DFT results

crystal  space group  theory  remark  ΔHf [eV/atom]
CoCuGa₂  I4̄m2  HSE  -  0.00
In₂S  P3̄m1  BEEF-vdW  -  -0.36
Ca₂In₄SiGe₃  Cm  r²SCAN  -  -0.33
CoNi₇  Fm3̄m  TM  -  0.01
CuC₂N₂O₂  P1̄  r²SCAN+D3(BJ)  not the ground state  -0.31
V₃Mo₂Ru  P4/mmm  GGA-PBEsol  -  -0.20
ordered TaAl₁.₅In₀.₅  Fmmm  r²SCAN  -  0.07
ZrTiMoN₃  P312  optB86b-vdW  -  -1.32
Be₂CuInTe₄  I4̄2m  PET-OMat-S (machine-learned potential)  -  -0.30
hexagonal Ti₃Sn  -  GAM  -  -0.34
CuInSb  Fmmm  GGA-PBEsol  -  0.08
CuAlSn  F-43m  r²SCAN  -  -0.04
Ba₂LuO₃Br  P4/nmm  MACE-MPA-0+D3(BJ) (machine-learned potential)  -  -3.18
ZrSe  Cmcm  r²SCAN-L  -  -1.35
Al2Pd3Zn  P4/mmm  AM05  -  -0.80
Nb₂NiSi₂  Immm  DFT-LDA  -  -0.78
Sc2S  P63mc  HSE  -  -1.36
Sc₂GaSi₂  P4/mbm  r²SCAN  -  -0.70
InBiS₃  Cmc2₁  MACE-MPA-0+D3(BJ) (machine-learned potential)  -  -0.55
Hg₂ZnSeTe₂  I4̄m2  DFT-LDA  -  -0.24
LiAg₂SbS₄  I4̄  PBEsol+D3(BJ)  doubtful: it includes the strain energy of another functional's geometry  -0.37
Sc2O2BrI  P4mm  DFT-LDA  -  -3.04
Hg₃ZnSe₂STe  Cm  r²SCAN  -  -0.35
Cd₃Hg₂ZnS₆  P3m1  GGA-PBEsol  -  -0.51